Simulation summary

crystal, symmetry, measured, functional, remark, formation energy per atom [eV per atom]
AlMn, Pm-3m, AlMn (phase not stated): formation enthalpy -43.4 kJ/mol, RPBE, not the ground state, -0.1